Crystal	Symmetry	Case	Method	Remark	Result
SnO	Pmmn	Ga substituting for Sn, under -1.6% of biaxial strain in the (100) plane, 25% Ga	PBE+D2	-	N(E) within ~0.4 eV of E$_F$ 0.190 states/eV per atom
NbW$_2$SnS$_8$	P-6m2	-	LAK	-	N(E) within ~0.4 eV of E$_F$ 0.214 states/eV per atom
CaCuO2	P4/mmm	-	PBE+D3(BJ)	-	N(E) within ~0.4 eV of E$_F$ 0.177 states/eV per atom
monoclinic cobalt diantimonide	-	-	DFT-r2SCAN	-	N(E) within ~0.4 eV of E$_F$ 0.201 states/eV per atom
Hf2ZrTiSi4	Pm	Y substituting for Hf (site 2 of 2), under +4.5% of biaxial strain in the (001) plane (on the ordered crystal's own axes), 12.5% Y	DFT-PBEsol	-	N(E) within ~0.4 eV of E$_F$ 0.356 states/eV per atom
Pt10HgPbSi2	Pmmm	neutral Si vacancy, 28-atom cell	DFT-PBE	-	N(E) within ~0.4 eV of E$_F$ 0.625 states/eV per atom
CuInSnO$_4$	Imma	-	DFT-PBEsol	-	N(E) within ~0.4 eV of E$_F$ 0.233 states/eV per atom; highest spin magnetic moment among all atomic sites 0.004 μB
ε-Fe2N-type ditungsten carbide	-	-	r2SCAN+rVV10	-	N(E) within ~0.4 eV of E$_F$ 0.521 states/eV per atom
Mn$_2$CoCuSb$_2$	P-4m2	-	DFT-PBEsol	-	N(E) within ~0.4 eV of E$_F$ 0.350 states/eV per atom; degree of spin polarisation around E$_F$ 55.25 %; highest spin magnetic moment among all atomic sites 3.587 μB
Ga$_5$Al$_3$N$_3$As$_5$	P3m1	-	MS2	-	N(E) within ~0.4 eV of E$_F$ 0.055 states/eV per atom
MgCo6Si4Ge2	P3m1	-	DFT-r2SCAN	-	N(E) within ~0.4 eV of E$_F$ 0.392 states/eV per atom
Zr$_2$CN	P4/mmm	-	r2SCAN+SOC	-	N(E) within ~0.4 eV of E$_F$ 0.222 states/eV per atom
SnGe	P-3m1	substitutional phosphorus impurity at the germanium site, substitution level 1/18	DFT-PBE	-	N(E) within ~0.4 eV of E$_F$ 0.237 states/eV per atom
NbMoSe$_4$	P-6m2	substitutional bismuth impurity at the selenium site (next to 3 Mo), 6.25% Bi-doped	WC	doubtful	N(E) within ~0.4 eV of E$_F$ 0.517 states/eV per atom
TaWN$_2$	P-6	-	DFT-PBEsol	doubtful: the average over energy may be far from the value at the Fermi level itself, and can even change the other way	N(E) within ~0.4 eV of E$_F$ 0.451 states/eV per atom
cupric oxide	-	two-dimensional crystal	PW91	-	N(E) within ~0.4 eV of E$_F$ 0.450 states/eV per atom
CoAl$_7$	P-6m2	substitutional copper impurity at the cobalt site, substitution level 1/4	DFT-PBE	-	N(E) within ~0.4 eV of E$_F$ 0.443 states/eV per atom; total spin magnetic moment of the cell 0.007 μB; highest spin magnetic moment among all atomic sites 0.004 μB
Na$_2$InAl	I-4m2	-	r2SCAN+rVV10	-	N(E) within ~0.4 eV of E$_F$ 0.135 states/eV per atom
α-cobalt	P6$_3$/mmc	substitutional silver dopant, 6.25% Ag doping, -1.2% biaxial strain in the (0001) plane	SCAN	-	N(E) within ~0.4 eV of E$_F$ 0.790 states/eV per atom; degree of spin polarisation around E$_F$ -70.47 %; total spin magnetic moment of the cell 25.75 μB; highest spin magnetic moment among all atomic sites 1.793 μB
Sr$_2$Ni$_2$SiGe	Pmm2	-	BLYP	-	N(E) within ~0.4 eV of E$_F$ 0.804 states/eV per atom
TiTaNbC$_3$	I4mm	-	DFT-PBE	-	N(E) within ~0.4 eV of E$_F$ 0.332 states/eV per atom
Co$_2$ZrGa Heusler alloy	-	substitutional lead impurity at the gallium site, substitution level 1/8	DFT-PBEsol	-	N(E) within ~0.4 eV of E$_F$ 0.591 states/eV per atom; degree of spin polarisation around E$_F$ 29.77 %; total spin magnetic moment of the cell 8.929 μB; highest spin magnetic moment among all atomic sites 0.695 μB
Hf$_3$W$_3$C$_5$N	P31m	-	DFT-r2SCAN	-	N(E) within ~0.4 eV of E$_F$ 0.470 states/eV per atom; mixing enthalpy with respect to P-6m2 HfWN$_2$ and P-6m2 HfWC$_2$ -31.34 meV atom⁻¹
HfPt$_2$Se$_6$	P-3m1	-	PBE+D3(BJ)	-	N(E) within ~0.4 eV of E$_F$ 0.168 states/eV per atom
Ti$_2$Se$_3$Te	P3m1	substitutional iodine impurity at the selenium site (site 3 of 3), substitution level 1/12	rev-vdW-DF2	doubtful	N(E) within ~0.4 eV of E$_F$ 0.610 states/eV per atom
NbMoS$_2$Se$_2$	P-6m2	substitutional antimony impurity at the niobium site, substitution level 1/4	rev-vdW-DF2	doubtful	N(E) within ~0.4 eV of E$_F$ 0.274 states/eV per atom
HfZrC$_2$	R-3m	neutral zirconium antisite on the hafnium site, 28-atom supercell	r2SCAN+SOC	doubtful	N(E) within ~0.4 eV of E$_F$ 0.120 states/eV per atom
W$_4$GeSi$_7$	Amm2	neutral vacancy on the silicon sublattice (site 4 of 5), 36-atom supercell	DFT-r2SCAN	-	N(E) within ~0.4 eV of E$_F$ 0.287 states/eV per atom
WV$_3$O$_8$	Pmm2	substitutional nitrogen impurity at the oxygen site (site 5 of 6), 6.25% N-doped	DFT-PBEsol	-	N(E) within ~0.4 eV of E$_F$ 0.420 states/eV per atom; degree of spin polarisation around E$_F$ 29.31 %; total spin magnetic moment of the cell 7.521 μB; highest spin magnetic moment among all atomic sites 1.268 μB
Ge$_2$PbC$_3$	P3m1	substitutional tin impurity at the germanium site (site 2 of 2), substitution level 1/8	DFT-r2SCAN	-	N(E) within ~0.4 eV of E$_F$ 0.141 states/eV per atom
Li$_{11}$Mg	P-6m2	neutral vacancy on the lithium sublattice (site 3 of 6), 48-atom supercell	WC	-	N(E) within ~0.4 eV of E$_F$ 0.457 states/eV per atom
MoSi2-type Hf2Cu	I4/mmm	Pt substituting for Cu, under -0.8% of biaxial strain in the (001) plane, 1 in 9	DFT-r2SCAN	-	N(E) within ~0.4 eV of E$_F$ 0.505 states/eV per atom